orthorhombic Cs5AsS4Cl2 (space group Amm2) / r²SCAN+rVV10 / VB1–VB2 splitting: 0.00 eV
orthorhombic Ba2GeSi (space group Amm2) / r2SCAN / ⟨q_Bader⟩(Ba): 1.12 e / ⟨q_Bader⟩(Ge): -1.15 e / ⟨q_Bader⟩(Si): -1.10 e
hexagonal V4GaC2P (space group P-6m2) / r2SCAN / reflectivity (450 nm): 47 % / reflectivity (550 nm): 53 % / reflectivity (633 nm): 51 % / reflectivity (650 nm): 50 %
tetragonal IrPtZnAl (space group P4mm) / r2SCAN / real part of the dielectric function at 633 nm: -3.9 / imaginary part of the dielectric constant at a wavelength of 633 nm: 16
hexagonal Sr2Pd12Si7 (space group P-6) / r2SCAN / nearest-neighbour Pd–Si distance: 2.34 angstrom / nearest-neighbour Sr–Si distance: 3.14 angstrom
monoclinic C13H15NOS2 (space group P21) / r²SCAN+rVV10 / nearest-neighbour C–H distance: 1.08 angstrom / nearest-neighbour C–O distance: 1.21 angstrom / nearest-neighbour C–N distance: 1.37 angstrom / nearest-neighbour C–C distance: 1.39 angstrom / nearest-neighbour C–S distance: 1.66 angstrom
Ti8Cu3Ag (space group P4/mmm) / r2SCAN (remark: metallic, and in good metals electrons carry most of the heat) / bulk modulus divided by modulus of rigidity: 2.26 / longitudinal speed of sound: 5.87 km/s / transverse acoustic velocity: 3.10 km/s / average speed of sound: 3.46 km/s / Debye temperature: 412 K / κ_min: 1.1 W/(m K)
nickel / r2SCAN / reflectance trough wavelength: 580 nm / R_min at the reflectivity dip: 67 %
MnZr6Cl15 (space group Im-3m) / HSE06 / calculated smallest direct gap: 0.82 eV
tetragonal La5MgZn4 (space group P4/mmm) / r2SCAN / reflectance trough wavelength: 660 nm / R_min at the reflectivity dip: 59 %
tetragonal Au2InGa3 (space group P-4m2) / r2SCAN / unscreened intraband plasma energy: 7.35 eV / lowest plasmon energy: 13.62 eV / −ε′/ε″ (633 nm): 0.19 / solar absorptance of an opaque sample: 25 % / daylight transmission at 10 nm thickness: 13 % / spectral extent of optical hyperbolicity: 0.00 eV
orthorhombic Sc3Co4Al (space group Pmmm) / r2SCAN / net magnetic moment μ: 0.00 μB per atom